First-principles data

* an O vacancy in amorphous Ga-Zn oxide (Ga:Zn = 5:1), 174-atom sample no. 7, Fermi level at the conduction band minimum, against ½O2: DD-PBE0 (remark: a learned potential made the glass; not checked against measurements) E<sub>f</sub> at the most stable site (q = +2) 4.91 eV, E<sub>f</sub> at the most stable site (q = 0) 3.07 eV
* V_O defect in amorphous In-Ga-Zn oxide, In/Ga/Zn = 1/2/1, N = 171 atoms, sample 3, E<sub>F</sub> − E<sub>CBM</sub> = 0, with respect to ½O<sub>2</sub>: HSE06 (remark: a learned potential made the glass; not checked against measurements) E<sub>f</sub> at the most stable site (q = 0) 2.59 eV
* a-In-Ga-Zn-O (In:Ga:Zn = 1:4:1) containing an H_i defect, N = 174 atoms, sample 3, E<sub>F</sub> − E<sub>CBM</sub> = 0, with respect to ½H<sub>2</sub>: DD-PBE0 (remark: a learned potential made the glass; not checked against measurements) E<sub>f</sub> at the most stable site (q = +1) 0.12 eV, defect formation energy at the lowest-energy site (q = -1, only the hydride counted for q = -1) -0.35 eV
* a-In-Ga-Zn-O (In:Ga:Zn = 2:1:3) containing an H_i defect, N = 162 atoms, sample 6, E<sub>F</sub> − E<sub>CBM</sub> = 0, with respect to ½H<sub>2</sub>: HSE06 (relaxed in HSE06) (remark: a learned potential made the glass; not checked against measurements; includes a lasting rearrangement of the glass) formation energy at the energetically preferred site for a hydroxyl beside a pair of trapped electrons, net charge -1 0.53 eV
* H at an interstitial site in amorphous In-Zn oxide (In:Zn = 2:1 at. ratio), N = 168 atoms, sample 5, E<sub>F</sub> − E<sub>CBM</sub> = 0, with respect to ½H<sub>2</sub>: DD-PBE0 (remark: a learned potential made the glass; not checked against measurements) E<sub>f</sub> at the most stable site (q = +1) -1.29 eV, defect formation energy at the lowest-energy site (q = -1, only the hydride counted for q = -1) 0.40 eV
* interstitial H in amorphous Ga-Zn oxide (Ga:Zn = 1:5), 150-atom sample no. 7, Fermi level at the conduction band minimum, against ½H2: HSE06 (remark: a learned potential made the glass; not checked against measurements) E<sub>f</sub> at the most stable site (q = +1) -0.97 eV, defect formation energy at the lowest-energy site (q = -1, only the hydride counted for q = -1) 0.35 eV
* a-In-Ga-Zn-O (In:Ga:Zn = 1:3:6) containing an H_i defect, N = 154 atoms, sample 4, E<sub>F</sub> − E<sub>CBM</sub> = 0, with respect to ½H<sub>2</sub>: r2SCAN (remark: a learned potential made the glass; not checked against measurements; the trap may ionise in a larger cell; includes a lasting rearrangement of the glass) formation energy at the energetically preferred site for a hydroxyl beside a pair of trapped electrons, net charge -1 -0.61 eV
* interstitial H in non-crystalline In<sub>2</sub>O<sub>3</sub>, N = 180 atoms, sample 4, E<sub>F</sub> − E<sub>CBM</sub> = 0, with respect to ½H<sub>2</sub>: DD-PBE0 (remark: a learned potential made the glass; not checked against measurements) E<sub>f</sub> at the most stable site (q = +1) -1.46 eV, defect formation energy at the lowest-energy site (q = -1, only the hydride counted for q = -1) 0.34 eV
* interstitial H in amorphous In-Sn-Zn oxide (In:Sn:Zn = 3:1:2), 145-atom sample no. 4, Fermi level at the conduction band minimum, against ½H2: r2SCAN (remark: a learned potential made the glass; not checked against measurements) E<sub>f</sub> at the most stable site (q = +1) -1.28 eV, defect formation energy at the lowest-energy site (q = -1, only the hydride counted for q = -1) 1.16 eV
* H at an interstitial site in amorphous In-Zn oxide (In:Zn = 1:5 at. ratio), N = 150 atoms, sample 5, E<sub>F</sub> − E<sub>CBM</sub> = 0, with respect to ½H<sub>2</sub>: HISS (remark: a learned potential made the glass; not checked against measurements; includes a lasting rearrangement of the glass) formation energy at the energetically preferred site for a hydroxyl beside a pair of trapped electrons, net charge -1 0.23 eV
* a-In-Ga-Zn-O (In:Ga:Zn = 1:1:4) containing an H_i defect, N = 156 atoms, sample 4, E<sub>F</sub> − E<sub>CBM</sub> = 0, with respect to ½H<sub>2</sub>: HSE06 (relaxed in HSE06) (remark: a learned potential made the glass; not checked against measurements; includes a lasting rearrangement of the glass) formation energy at the energetically preferred site for a hydroxyl beside a pair of trapped electrons, net charge -1 -0.86 eV
* interstitial H in amorphous Ga-Zn oxide (Ga:Zn = 1:1), 162-atom sample no. 5, Fermi level at the conduction band minimum, against ½H2: HSE06 (remark: a learned potential made the glass; not checked against measurements) E<sub>f</sub> at the most stable site (q = +1) -0.31 eV, defect formation energy at the lowest-energy site (q = -1, only the hydride counted for q = -1) 0.17 eV, formation energy at the energetically preferred site for a hydroxyl beside a pair of trapped electrons, net charge -1 -0.15 eV
* a-In-Ga-Zn-O (In:Ga:Zn = 3:2:1) containing an H_i defect, N = 174 atoms, sample 4, E<sub>F</sub> − E<sub>CBM</sub> = 0, with respect to ½H<sub>2</sub>: r2SCAN (remark: a learned potential made the glass; not checked against measurements; the trap may ionise in a larger cell) formation energy at the energetically preferred site for a hydroxyl beside a pair of trapped electrons, net charge -1 0.38 eV
* H at an interstitial site in amorphous Ga-Zn oxide (Ga:Zn = 1:2 at. ratio), N = 156 atoms, sample 4, E<sub>F</sub> − E<sub>CBM</sub> = 0, with respect to ½H<sub>2</sub>: r2SCAN (remark: a learned potential made the glass; not checked against measurements) E<sub>f</sub> at the most stable site (q = +1) -0.97 eV, defect formation energy at the lowest-energy site (q = -1, only the hydride counted for q = -1) 0.43 eV
* H at an interstitial site in amorphous In-Ga oxide (In:Ga = 1:1 at. ratio), N = 180 atoms, sample 3, E<sub>F</sub> − E<sub>CBM</sub> = 0, with respect to ½H<sub>2</sub>: HSE06 (remark: a learned potential made the glass; not checked against measurements; includes a lasting rearrangement of the glass) formation energy at the energetically preferred site for a hydroxyl beside a pair of trapped electrons, net charge -1 0.26 eV
* V_O defect in amorphous In-Ga-Zn oxide, In/Ga/Zn = 5/1/6, sample average, E<sub>F</sub> set to the CBM, μ = ½E(O<sub>2</sub>): HSE06 (relaxed in HSE06) (remark: a learned potential made the glass; not checked against measurements) E<sub>f</sub> at the most stable site (q = +2) 1.73 eV, E<sub>f</sub> at the most stable site (q = 0) 2.46 eV